DFT results

formula	space group	system	theory	remark	result
BaPt4As6	No. 15	-	r2SCAN	-	crystallographic density Dx 10.25 g/cm3; energy relative to the most stable decomposition products -49 meV per atom; cohesive energy (E_coh) 4.58 eV atom⁻¹
orthorhombic perovskite CsSrCl3	-	-	r²SCAN+rVV10	-	formation energy from the elements -2.69 eV atom⁻¹
BaMg9In3	No. 12	-	r2SCAN	-	crystallographic density Dx 3.59 g/cm3; energy relative to the most stable decomposition products 31 meV per atom; cohesive energy (E_coh) 2.06 eV atom⁻¹; DOS at the Fermi level 0.34 per eV per atom
Mn5FeCo6	No. 65	-	r2SCAN	-	total magnetic moment per atom 2.10 μ_B/atom
Nd2O2Se	No. 164	-	HSE06	4f levels left out	calculated minimum direct band gap 3.64 eV
SrNi2V2O8	No. 110	(110) face	r²SCAN+U	-	E_surf 1.24 J/m2
CdBe2Se3	No. 43	interstitial copper	r²SCAN, against HSE06's band edges	-	donor level below the CBM 0.66 eV; ionisation energy of the defect's deepest level with respect to the closer band edge 0.66 eV
Cu2CdSiSe4	No. 121	-	r2SCAN	-	crystallographic density Dx 5.42 g/cm3; energy relative to the most stable decomposition products -3 meV per atom; cohesive energy (E_coh) 3.43 eV atom⁻¹